Computed values

With HSE06 on r2SCAN geometries, we obtain for an O atom (bonded to 1 Ga and 2 Zn; 2.75 Å from the defect) at an O vacancy (charge 0; the missing O was bonded to 2 Ga and 1 Zn; nearest metals Ga at 1.5 Å, Ga at 1.6 Å, Zn at 2.0 Å, Zn at 2.7 Å and Zn at 3.6 Å) in amorphous Ga-Zn mixed oxide with a molar Ga-to-Zn ratio of 1:2 (remark: such values missed their lab check; a learned potential made the glass) a quadrupole coupling C_Q of ¹⁷O of 5.01 MHz. With r2SCAN, we obtain for an O atom (bonded to 4 Zn; 3.06 Å from the defect) at an O vacancy holding one H (charge +1; as H on metal; the missing O was bonded to 1 In and 2 Zn; nearest metals Zn at 1.8 Å, In at 2.0 Å, Zn at 3.0 Å, Zn at 3.1 Å and Ga at 3.1 Å) in a-In–Ga–Zn–O with cation ratio In:Ga:Zn = 1:1:4 (remark: not checked against measurements; a learned potential made the glass; without the cell's charged background, about 0.2 eV higher per unit of positive charge; with the core hole its sign may differ) an initial-state O 1s binding-energy shift (relative to its element's mean in the defect-free film) of 0.02 eV and an initial-state O 1s binding-energy shift (relative to the same atom without the defect) of 0.12 eV. Calculations on the etch step (*N)2(*NH)Si(NH2) + H2O(g) → (*N)2Si(NH2)(OH)···*NH2 (H2O adding across the Si-N back bond (to *NH)) on NH2/NH-terminated β-Si3N4(0001) (6.0 and 6.0 nm⁻², respectively) (simulation cell with a 1.50 nm² cross-section parallel to the surface) with r2SCAN+rVV10 yield a Si-O distance at the transition state (a bond that the reaction forms) of 2.03 Å, a N-H distance at the transition state (a bond that the reaction forms) of 1.20 Å, a O-H distance at the transition state (a bond that the reaction breaks) of 1.24 Å and a lower bound on the transition state's imaginary frequency of 852 cm-1. Calculations on the reaction O-Mo(NtBu)2(NMe2)* → O-MoH(NtBu)2* + MeN=CH2 (β-hydride elimination; following O-H* + Mo(NtBu)2(NMe2)2 → O-Mo(NtBu)2(NMe2)* + HNMe2; the grafted Mo is bonded to one O of the surface) on SiO2(101) surface (α-cristobalite) bearing 4.9 OH/nm² as single silanols (cell cross-section 1.63 nm² parallel to the surface) with r2SCAN+rVV10 yield a Mo-H distance at the transition state (a bond that the reaction forms) of 1.79 Å, a C-H distance at the transition state (a bond that the reaction breaks) of 2.09 Å, a Mo-N distance at the transition state (a bond that the reaction breaks) of 2.21 Å and a lower bound on the transition state's imaginary frequency of 310 cm-1. Calculations on an antiparallel bilayer of InSe in AbbA CbbC stacking (stacking written from the bottom layer up, anion sites capitalized) with optB86b-vdW (remark: not checked against measurements) yield an interlayer shear mode of rigid layers of 14.2 cm-1 and an interlayer breathing mode of rigid layers of 22.1 cm-1. Calculations on gaseous NiBr2 (name: nickel dibromide) with ωB97X-D3(BJ) yield a zero-point energy of 0.047 eV. Calculations on the reaction RuO4 → RuO3* + O* at a full inhibitor layer of thiophene (bound by thiophene → C4H3S* + ½ H2; 3.9 per nm²), less one molecule per cell, on pristine TiN(100) (lateral cell area 1.78 nm², under 10 Pa of gas) with transition-state theory on rev-vdW-DF2//r2SCAN+rVV10 (remark: not checked against measurements; an unconfirmed saddle; its electronic state is in doubt; other bonds change too; with estimated vibrations) yield a log10 of the net rate per site in s⁻¹, ignoring competing reactions (150 °C) of 4.3, a log10 of the net rate per site in s⁻¹, ignoring competing reactions (250 °C) of 4.3 and a log10 of the net rate per site in s⁻¹, ignoring competing reactions (350 °C) of 4.2. Calculations on V3B4 in Immm with r2SCAN+rVV10//rev-vdW-DF2 (remark: not checked against measurements) yield a harmonic free energy of formation at 200 °C of -0.865 eV/atom, a harmonic free energy of formation at 300 °C of -0.859 eV/atom and a harmonic free energy of formation at 400 °C of -0.853 eV/atom. Calculations on the gas-phase dissociative electron attachment e⁻ + BCl3(NCMe) → BCl3⁻ + MeCN (NCMe: acetonitrile) with PBE0-D3(BJ)//ωB97X-D3(BJ) (remark: not checked against measurements) yield a thermochemical threshold energy at 0 K of -0.19 eV. With r2SCAN, we obtain for Y,Ta co-doped antipolar orthorhombic Pbca HfO2 with 6.25% Y and 6.25% Ta on the cation sites (no applied stress, one SQS realization with cell contents Hf28Y2Ta2O64) (remark: not checked against measurements) an energy relative to the polar Pca21 phase of -15.3 meV per formula unit. Calculations on a C-on-N substitution in sinoite (Si2ON2) with DD-RSH-CAM (remark: the carriers may be the host's own; a charge may not be stable; this method missed its lab check) yield a highest stable charge of 1 e. With HISS, we obtain for H interstitial near the amorphous HfO2/amorphous Al2O3 interface (on the a-Al2O3 side, 4.6 Å from interface 2, bonds: 1 O at charge +1, 2 Al at charge -1) (remark: one site in one model; shallow levels aren't counted) a stable charge with the Fermi level at the VBM of amorphous HfO2 of 1 e and a stable charge with the Fermi level at the CBM of amorphous HfO2 of -1 e. Calculations on gaseous TeBr(NH2) (name: amidobromotellurium) with binary-encounter-Bethe (BEB) theory on Hartree-Fock orbitals with an ωB97M-V threshold (remark: not checked against measurements) yield a total electron-impact ionization cross section at 70 eV of 11.4 Å², a total electron-impact ionization cross section at 100 eV of 10.7 Å², a total electron-impact ionization cross section at 200 eV of 7.99 Å², a total electron-impact ionization cross section at 500 eV of 4.49 Å² and a total electron-impact ionization cross section at 1000 eV of 2.67 Å². With HISS + transition-state theory with r2SCAN prefactors, we obtain for interstitial H in amorphous In2O3 (180-atom sample no. 5) (remark: a learned potential made the glass; the activation energy is too high, to judge by measurements) a log10 of the defect's diffusivity in cm²/s (charge +1, at 100 °C) of -20.4, a log10 of the defect's diffusivity in cm²/s (charge +1, at 200 °C) of -16.2, a log10 of the defect's diffusivity in cm²/s (charge +1, at 300 °C) of -13.5 and a log10 of the defect's diffusivity in cm²/s (charge +1, at 400 °C) of -11.7. With r2SCAN-D4//rev-vdW-DF2, we obtain for solid Si5H8Cl4 (SMILES Cl[SiH2][Si]([SiH2]Cl)([SiH2]Cl)[SiH2]Cl) (molecular crystal, space group I-4, 1 formula unit per primitive cell) (remark: the same calculation in rev-vdW-DF2 missed its lab check on differences between like compounds; melting and decomposition are ignored; a very soft mode may overstate the entropy and pressure) a log10 of the vapor pressure in Pa (25 °C) of 3.7, a log10 of the vapor pressure in Pa (75 °C) of 6.1, a log10 of the vapor pressure in Pa (125 °C) of 7.8 and a sublimation temperature at a vapor pressure of 1 Torr of 271 K. Calculations on *CH2CHCH2 → *CH2CHCH + *H over Rh(211) with rev-vdW-DF2 yield a C-H distance in the transition state (breaking bond) of 1.64 Å, a magnitude of the transition state's imaginary frequency (rigid slab) of 763 cm-1, a net Bader charge on the adsorbate in the transition state of -0.23 e and a zero-point correction to the forward barrier of -0.16 eV. Calculations on a P-on-C substitution in 3C-SiC in F-43m (q = +1, defect density 1×10²⁰ cm⁻³, without phonon-carrier scattering) with HSE06 (partly with r2SCAN force constants) + T-matrix and Boltzmann transport (remark: the same calculation in r2SCAN missed its lab check on dopants that give free carriers; the defect's scattering is probably a little low; may not be converged in the phonon mesh) yield a lattice thermal conductivity at 300 K (with only the defect's force-constant change) of 398 W/(m K). Calculations on substitutional F (F_W) in the off-centre configuration in W in Im-3m with PBEsol (remark: not checked against measurements) yield a formation energy relative to that of F's most stable site of 0.00 eV. With HSE06 at r2SCAN's lattice, we obtain for F at an interstitial site in diamond cubic Si (C2-symmetric defect with net charge +1) a mean distance from F to 2 Si neighbours (for the defect's F, 64-site cell, one k-point) of 1.742 Å. With ωB97M-V//ωB97X-D3(BJ), we obtain for the dissociative attachment of a free electron to AsOF3 (gas phase, products AsF3⁻ and O) (remark: not checked against measurements; unsure, as CCSD(T) disagrees) a thermochemical threshold energy at 0 K of 1.96 eV. With ωB97M-V//r2SCAN+rVV10, we obtain for the reaction Hf(CF3COO)2* + F* + CF3COOH(g) → Hf(CF3COO)3* + HF(g) at a top Hf atom (originally bonded to 6 F) on (100) HfF4 (simulation cell with a 1.52 nm² cross-section parallel to the surface) (remark: not checked against measurements) a reaction energy of the ligand's uptake of -0.58 eV. With r2SCAN, we obtain for a Na-on-Al substitution in Al3Sc in Pm-3m a Bader charge of Na of 0.70 e, a magnetic moment of Na of 0.0 μB, a relaxation volume of 10.1 Å³, a shortest Na-Al distance of 2.93 Å and a shortest Na-Sc distance of 2.96 Å. With scalar-relativistic r2SCAN, we obtain for an isolated pair of neutral He and As atoms (lowest electronic state found, relative to the separate atoms) (remark: not checked against measurements) an interaction energy (2.2 Å apart) of 0.558 eV, an interaction energy (2.4 Å apart) of 0.311 eV, an interaction energy (2.6 Å apart) of 0.172 eV, an interaction energy (2.8 Å apart) of 0.094 eV and an interaction energy (3 Å apart) of 0.052 eV. Calculations on wurtzite GaN alloyed with Sc at 25% of the cation sites ((0001) film, +2% biaxial strain, one Ga36Sc12N48 SQS) with r2SCAN+rVV10 (remark: not checked against measurements) yield a longitudinal sound speed along c at open circuit of 7.09 km/s.